First-principles data

Formula & Symmetry & Case & Functional & Result \\
\hline
Li5Ag(PO4)2 & Pm & gap: G0W0 & the Bethe-Salpeter equation (on r2SCAN's bands, from G0W0's gap) & calculated excitation energy of the lowest bright exciton (using the G0W0 quasiparticle gap) 6.18 eV \\
CaBi3Ge3As5O24 & P3 & temperature: 300 & Boltzmann equation in the hybrid HSE06 & average lattice thermal conductivity at room temperature from the Boltzmann transport equation (HSE06) 5.93 W/(m·K); smallest eigenvalue of the HSE06 κl tensor at room temperature 2.89 W/(m·K); maximum-to-minimum directional phonon thermal conductivity ratio at room temperature from HSE06 2.6; mean fractional phonon linewidth ⟨Γ/ω⟩ at room temperature from HSE06 1.2 %; proportion of lattice thermal conductivity due to interband phonon tunnelling at room temperature (Boltzmann transport, HSE06) 8.50 % \\
PdPt2Te3(10-13) surface & P6_3/mmc & - & r2SCAN+rVV10 & work function Φ 4.8 eV \\
Y4ZrRuRhN & C2 & - & PBEsol & electrical resistivity of a square nanowire 8 nm wide at room temperature 151.8 μΩ cm \\